Formula & Symmetry & Case & Method & Remark & ω_max(Γ) [cm^-1] \\
\hline
Cd4SeTe4Zn & I-4m2, No. 119 & biaxial ε∥ = -1.5%, (001) plane & HSE06 & without LO-TO splitting & 189 \\
Ca2LaO6Ta & C2/m, No. 12 & +2.25% [100]/[010] shear strain & PBEsol & without LO-TO splitting & 763 \\
As2Bi2GaIn3 & Pmm2, No. 25 & - & r²SCAN & without LO-TO splitting & 210 \\
ScPS & P4/nmm & - & r²SCAN & without LO-TO splitting & 323 \\
Bi2BrLaO4 & P4/mmm, No. 123 & -1.6% strain applied along the [100] axis & PBEsol & without LO-TO splitting & 504 \\
PdSnZr & F-43m, No. 216 & biaxial ε∥ = +1%, (111) plane & PET-MAD-S 1.6 (machine-learned potential) & without LO-TO splitting & 200 \\
CrRh4 & I4/m & -0.5% uniaxial strain along [100] & r²SCAN & without LO-TO splitting & 223 \\
CoNi3Sc6Zn2 & I4mm, No. 107 & - & MACE-MPA-0 (machine-learned potential) & without LO-TO splitting & 216 \\